Calculated properties

Q: What does DFT-r2SCAN give for Lu6Co23 [Fm-3m]?
A: The volume is 13.6 Å³/atom.

Task: estimate the DFT-r2SCAN result for CaMn3Si2 [P6/mmm].
Answer: largest atomic moment 3.13 μB, magnetisation 0.00 T, size of the spin polarisation at Fermi level 0.0 % and lead of parallel spins over the best other order -103 meV per magnetic atom